First-principles data

When Ni on Y's site in cubic Y2O3 (space group Ia-3) (on the Y site with 6 O neighbours at a mean 2.28 Å, net spin 2 μB at charge -1 and 1 μB at charge -2, in a metastable form at charge -1) is calculated with HSE06 hybrid DFT (remark: the host also self-traps holes; such energies were too low in their lab check), the Eem for hole capture at q = -2 (vertical, if radiative) is 2.87 eV.
When a strontium-on-hafnium substitution (Sr_Hf) in ordered Hf0.5Zr0.5O2 (space group Pc, #7) (net magnetization 2 μB (q = +2), 1 μB (q = +1)) is calculated with HISS (remark: the same atoms are lower as another defect; such values missed their lab check), the Eem for electron capture at q = +2 (vertical, if radiative) is 3.96 eV.
When the antimony–antimony complex (Sb_Si–Sb_Si) in silicon (Si) (net magnetization 0 μB (q = +2), 1 μB (q = +1)) is calculated with HSE06 hybrid DFT (remark: the pair isn't bound at some charges; depends on the cell's size; such energies were too low in their lab check), the Eem for electron capture at q = +2 (vertical, if radiative) is 0.23 eV, the vertical electron photoionization energy of the defect in charge state +1 is 0.26 eV, the Eem for hole capture at q = +1 (vertical, if radiative) is 0.88 eV and the vertical optical ionization energy, hole to the valence band, initial charge state +2 is 0.90 eV.
We ran DD-r2SCAN on interstitial F in α-quartz SiO2 (space group P3221) (net spin 0 μB at charge +1 and 1 μB at charge 0, in a metastable form at charge +1) (remark: the same atoms are lower as another defect; such values missed their lab check) and found that its Eem for electron capture at q = +1 (vertical, if radiative) is 2.47 eV and its vertical optical ionization energy, hole to the valence band, initial charge state +1 is 8.11 eV.